Computed values

hydroxylated monoclinic HfO2(-111), with 2.3 terminal OH and 2.3 bridging OH per nm², etch step *Hf + *OH + HF(g) → *Hf-F + H2O(g) (HF turning OH into H2O), 1.31 nm² cell by RPBE//r²SCAN+rVV10 (remark: not checked against measurements; a barrierless path may exist; a better way to the gas may need less; a higher saddle may lie on the way; a lower path may exist; the saddle covers only a later part of the step) => largest cumulative energy rise from any state to a later one on the reaction and desorption pathway 0.66 eV